Calculated properties

When AlH3 adsorbed on the Ru(0001) surface is calculated with r2SCAN+rVV10//rev-vdW-DF2 (remark: the same calculation in rev-vdW-DF2 missed its lab check), the adsorption energy (negative if bound) is -4.17 eV and the formation energy (against Al(s) and H2(g)) is -2.62 eV.